{"formula": "Sr2PtAs2", "sg": "Immm", "case": "(112) surface", "xc": "r2SCAN", "surface energy [J/m2]": 0.72}
{"formula": "Mo3B", "sg": "Cmcm", "case": "(010) surface", "xc": "r2SCAN", "surface energy [J/m2]": 2.92}
{"formula": "SrMgCrF7", "sg": "P21/c, monoclinic", "case": "(12-1)-oriented surface", "xc": "r²SCAN+U", "surface energy [J/m2]": 0.55}
{"formula": "Cu2MgIn2S5", "sg": "C2221, orthorhombic", "case": "(401)-oriented surface", "xc": "r2SCAN", "surface energy [J/m2]": 0.58}
{"formula": "tetragonal tungsten bronze Sr3Nb5O15", "case": "(110)-oriented surface", "xc": "r2SCAN", "surface energy [J/m2]": 1.10}
{"formula": "Sc3Mo4", "sg": "R-3m, rhombohedral", "case": "(01-15)-oriented surface", "xc": "r2SCAN", "surface energy [J/m2]": 1.59}
{"formula": "CuMg2InSe4", "sg": "Cm, monoclinic", "case": "(31-3)-oriented surface", "xc": "r²SCAN+rVV10", "surface energy [J/m2]": 0.59}
{"formula": "Sc4C5", "sg": "Pbam, orthorhombic", "case": "(120)-oriented surface", "xc": "r2SCAN", "surface energy [J/m2]": 1.57}
{"formula": "Na2Mn3O7", "sg": "P-1, triclinic", "case": "(1-10)-oriented surface", "xc": "r2SCAN", "surface energy [J/m2]": 0.64}
{"formula": "CaAg3Ga2", "sg": "Cmmm, orthorhombic", "case": "(001)-oriented surface", "xc": "r2SCAN", "surface energy [J/m2]": 1.04}
{"formula": "CsInS2", "sg": "C2/c", "case": "(11-1) surface", "xc": "r2SCAN", "surface energy [J/m2]": 0.36}
{"formula": "BaNb4O6", "sg": "P4/mmm, tetragonal", "case": "(001)-oriented surface", "xc": "r2SCAN", "surface energy [J/m2]": 1.13}
{"formula": "TaWB", "sg": "Cmcm, orthorhombic", "case": "(170)-oriented surface", "xc": "r2SCAN", "surface energy [J/m2]": 3.69}
{"formula": "Hf2Nb2C3", "sg": "R-3m", "case": "(0001) surface", "xc": "r2SCAN", "surface energy [J/m2]": 2.59}
{"formula": "Cu2TiAl", "sg": "Fm-3m", "case": "(100) surface", "xc": "r2SCAN", "surface energy [J/m2]": 2.14}
{"formula": "Hf4GaC2", "sg": "P63/mmc, hexagonal", "case": "(20-21)-oriented surface", "xc": "r2SCAN", "surface energy [J/m2]": 2.16}
{"formula": "CsPtHg3", "sg": "Pm-3m, cubic", "case": "(210)-oriented surface", "xc": "r2SCAN", "surface energy [J/m2]": 0.50}
{"formula": "ZrTeSe", "sg": "P3m1", "case": "(0001) surface", "xc": "r²SCAN+rVV10", "surface energy [J/m2]": 0.17}
{"formula": "NiSn(BO3)2", "sg": "R-3, rhombohedral", "case": "(0001)-oriented surface", "xc": "r²SCAN+U", "surface energy [J/m2]": 1.16}
{"formula": "Ba3AlSb3", "sg": "Cmce, orthorhombic", "case": "(001)-oriented surface", "xc": "r²SCAN+rVV10", "surface energy [J/m2]": 0.40}
{"formula": "KNi2Ga9", "sg": "P6/mmm, hexagonal", "case": "(10-10)-oriented surface, no spin", "xc": "r2SCAN", "surface energy [J/m2]": 0.75}
{"formula": "LaPd2Sb2", "sg": "P4/nmm, tetragonal", "case": "(112)-oriented surface", "xc": "r2SCAN", "surface energy [J/m2]": 0.74}
{"formula": "PaCl5 (protactinium pentachloride)", "sg": "C2/c, monoclinic", "case": "(11-1)-oriented surface", "xc": "r²SCAN+rVV10", "surface energy [J/m2]": 0.14}
{"formula": "CaLaCrMoO6", "sg": "Pc", "case": "(10-1) surface", "xc": "r2SCAN", "surface energy [J/m2]": 1.48}
{"formula": "BaAl3Si", "sg": "I4mm, tetragonal", "case": "(112)-oriented surface", "xc": "r2SCAN", "surface energy [J/m2]": 0.66}
{"formula": "Sc2SbP", "sg": "P63/mmc", "case": "(10-10) surface", "xc": "r2SCAN", "surface energy [J/m2]": 0.91}
{"formula": "Fe4CoSn", "sg": "P4/mmm", "case": "(001) surface", "xc": "r2SCAN", "surface energy [J/m2]": 0.69}
{"formula": "NaTl (sodium thallide)", "sg": "Cmcm, orthorhombic", "case": "(110)-oriented surface", "xc": "r²SCAN+rVV10", "surface energy [J/m2]": 0.38}
{"formula": "Sc5SbTe4", "sg": "I4/m", "case": "(001) surface", "xc": "r2SCAN", "surface energy [J/m2]": 0.44}
{"formula": "scheelite-type lithium samarium molybdate", "sg": "I-4, tetragonal", "case": "(110)-oriented surface", "xc": "r2SCAN", "surface energy [J/m2]": 0.76}
{"formula": "CdIn4As4Se", "sg": "R3m", "case": "(11-20) surface", "xc": "r²SCAN+rVV10", "surface energy [J/m2]": 0.65}
{"formula": "MgCdGe2P4", "sg": "I-4", "case": "(103) surface", "xc": "r²SCAN+rVV10", "surface energy [J/m2]": 0.96}